{"compound": "polar orthorhombic (Pca21) ZrO₂ with Be on 3.12% of the cation sites and compensating vacancies on 1.56% of the O sites", "system": "polar-phase (111) in-plane lattice, ε∥ = -2%, this phase in its lowest-energy epitaxial orientation, single quasirandom Zr₃₁BeO₆₃ supercell", "method": "r²SCAN+rVV10", "mean Bader charge of Be [e]": 1.76, "mean Bader charge of Zr [e]": 2.68, "mean Bader charge of O [e]": -1.35}
{"compound": "gaseous BMe2(OAc)", "system": "name: (acetato)dimethylborane", "method": "G0W0@ωB97X-D3(BJ)//ωB97X-D3(BJ)", "binding energy of occupied level 1 (counted from the highest, with levels of like energy grouped) [eV]": 11.0, "binding energy of occupied level 2 (counted from the highest, with levels of like energy grouped) [eV]": 11.8, "binding energy of occupied level 3 (counted from the highest, with levels of like energy grouped) [eV]": 12.0, "binding energy of occupied level 4 (counted from the highest, with levels of like energy grouped) [eV]": 12.3, "binding energy of occupied level 5 (counted from the highest, with levels of like energy grouped) [eV]": 13.3, "binding energy of occupied level 6 (counted from the highest, with levels of like energy grouped) [eV]": 13.9}
{"compound": "AlN", "system": "substitutional Mo on the Al site (Mo_Al), q = +1, S = 1, approx. C3v", "method": "DD-PBE0 on HSE06 geometries", "net spin on all the Al atoms [electrons]": 0.12, "net spin on all the Mo atoms [electrons]": 1.56, "net spin on all the N atoms [electrons]": 0.32}
{"compound": "AlRh", "space_group": "Pm3̄m", "system": "vacancy-mediated migration of Sn, initial configuration Sn on Rh site plus V(Rh), ground-state pair has Sn shifted to the Al site", "method": "PBEsol on r²SCAN geometries", "remark": "the same calculation in r2SCAN missed its lab check; may not be converged with the cell's size; an upper bound", "activation energy of diffusion at a fixed vacancy concentration [eV]": 3.05}
{"compound": "Na₂Si₂O₅ in the amorphous state", "system": "reaction Na-O + NH3 → Na-NH2 + H-O of one molecule with one Na-O bond, at one 2.2 Å bond picked for a low transition state and for a low product, with the attacked Na bonded to 3 O, and the leaving O to 1 Si and 2 Na at angles of 87° and 145° to the bond, at the transition state", "method": "r²SCAN+rVV10", "remark": "a learned potential made the glass; other bonds change too", "imaginary wavenumber with the rest of the glass held still [cm-1]": 210, "distance from the attacked Na to the leaving O [Å]": 4.46, "distance from the attacked Na to the molecule's N [Å]": 2.38, "distance from the molecule's N to the transferred H [Å]": 3.56, "distance from the leaving O to the transferred H [Å]": 0.97}
{"compound": "alpha-Al₂O₃", "space_group": "R3̄c", "system": "interstitial Ni atom (Niᵢ), charge +1, spin 1/2, about Ci symmetry, nucleus: Al with 6 O at 1.84 to 1.97 Å, 3.67 Å from the atom with the most spin, mean of 2 alike", "method": "PBEsol on HSE06 geometries", "quadrupole coupling eQVzz/h of ²⁷Al [MHz]": 1.96, "net spin on the atom (in its Voronoi cell) [electrons]": 0.002}
{"compound": "gaseous Ni(OH)(iPr-amd)", "system": "name: (N,N'-diisopropylacetamidinato)(hydroxo)nickel", "method": "ωB97M-V//ωB97X-D3(BJ)", "ground-state spin multiplicity": 3}
{"compound": "luzonite-type Ga₀.₇₅Al₀.₂₅As", "system": "substitutional Sn on the Ga site (Sn_Ga), alloy with ordered site occupancies, growth conditions best suited to forming the defect, μ_Sn − μ_Sn(elemental) = 0 eV, μ_Ga − μ_Ga(elemental) = -0.75 eV", "method": "r²SCAN with HSE06 band edges", "remark": "not checked against measurements", "formation energy with Fermi level at valence band top (charge +1) [eV]": -0.54, "formation energy with Fermi level at valence band top (charge -1) [eV]": 3.29, "formation energy with Fermi level in mid gap [eV]": 0.30}
{"compound": "extra oxygen atom in an interstitial position near the SiO₂/SiC(112̄0) boundary (4H polytype)", "system": "1.1 Å into the 4H-SiC from interface 2, bonded to 2 Si at charge 0, bonded to 2 Si at charge -2", "method": "TASK", "remark": "one site in one model; its rebonding leaves an atom further out short of a bond; not converged with the cell's size; its depth differs with its charge; the same calculation in HSE06 missed its lab check", "transition level above valence band of 4H-SiC (-1/-2) [eV]": 1.86}
{"compound": "Mo", "space_group": "Im3̄m", "system": "interstitial I atom (Iᵢ), minimum-energy I site, 9 Mo in the coordination shell, with Mo dislodged from host lattice sites", "method": "DFT (r2SCAN)", "vibrational energy ħω of I in the fixed host (lowest of three modes) [meV]": 19, "vibrational energy ħω of I in the fixed host (middle of three modes) [meV]": 30, "vibrational energy ħω of I in the fixed host (highest of three modes) [meV]": 36}
{"compound": "ferroelectric orthorhombic HfO₂", "system": "H-H pair (Hᵢ–Hᵢ), charge -2, C1 symmetry, local vibrational mode: the 2nd highest of 6", "method": "DFT (r2SCAN)", "share of the mode's kinetic energy (on the defect's H with the longer distance to its nearest Hf)": 0.95, "share of the mode's kinetic energy (on the defect's H with the shorter distance to its nearest Hf)": 0.04}
{"compound": "gas-phase dissociative ionization e⁻ + Mg(NEt2)(OH) → Mg(NEt2)⁺ (rearranged) + OH + 2 e⁻", "method": "CCSD(T)//ωB97X-D3(BJ)", "remark": "not checked against measurements", "thermochemical threshold energy at 0 K [eV]": 11.35}
{"compound": "reaction TiCpCl3* → Ti(cyclo[CCHCHCHCH])Cl3* + H* on Al-terminated Al3Ti(110) precovered with 2.9 CH3CH(CH2)CH3 per nm²", "system": "1.4 nm² surface supercell", "method": "optB88-vdW//rev-vdW-DF2", "remark": "the same calculation in rev-vdW-DF2 missed its lab check on clean surfaces' barriers; the program warned about an electronic state; the layer rearranges into a higher form than its reference, and a lower one may exist; the search may have missed a lower arrangement of the layer", "activation barrier from the adsorbed reactant [eV]": 1.27}
{"compound": "Nb₂N", "space_group": "P3̄1m", "system": "interstitial Cd atom (Cdᵢ)", "method": "optB86b-vdW on r²SCAN geometries", "remark": "not checked against measurements", "solution energy (against bulk Cd) [eV]": 7.25}
{"compound": "Ta vacancy in a stack of amorphous SiO2 between TaN(001) electrodes with 4.0 more O per nm²", "system": "outermost electrode layer at interface 1, site coordinated by 5 N + 1 O, 8.0×10¹³ cm⁻²", "method": "DFT (PBEsol)", "remark": "one site in one model; includes another atom's leaving its site; not checked against measurements", "formation energy at the electrode's Fermi level (against bcc Ta) [eV]": 0.37}
{"compound": "Pca21-phase HfO₂ doped with 6.25% Y and 6.25% Gd (cation-site basis) and containing 3.12% compensating O vacancies (O-site basis)", "system": "zero stress, one Hf₂₈Y₂Gd₂O₆₂ SQS supercell, coherent switching path through the t-phase", "method": "r²SCAN+rVV10", "remark": "this method missed its lab check; real films switch at far lower fields", "intrinsic coercive field from the path's steepest slope (forward) [MV/cm]": 9.5, "intrinsic coercive field from the path's steepest slope (backward) [MV/cm]": 2.8}